Calculated properties

* AlN, sheet: DFT (PBEsol) electron affinity 2.46 eV